Simulation summary

PBE+D3(BJ) predicts that ZnO (P63/mmc) has an energy relative to zinc blende of 263.4 meV per atom.